Computed values

PBEsol run on NdBiO2Te [P21/m] finished: mean distance between the neodymium site and the 4 closest atoms = 2.308 Å